1. Tb3Cu3Sb4 (I-43d): r²SCAN average second-order on-site IFC of Tb atoms 93 N/m, average second-order on-site IFC of Cu atoms 95 N/m, average second-order on-site IFC of Sb atoms 122 N/m